InGaZnO4 in a low-density amorphous state at 5.24 g/cm³, In atom (bonded to 5 O; 3.47 Å from the defect) at interstitial H (charge +1; as a hydroxyl; nearest metals In at 2.6 Å, In at 2.6 Å, In at 2.9 Å, Ga at 3.1 Å and In at 3.1 Å) by DFT (r2SCAN) (remark: not checked against measurements; a learned potential made the glass; without the cell's charged background, about 0.2 eV higher per unit of positive charge; with the core hole its sign may differ) => initial-state ΔBE(In 1s) vs. the In mean in the defect-free film 0.60 eV, initial-state In 1s core-level shift (CLS) from the same atom's binding energy in the pristine structure 0.10 eV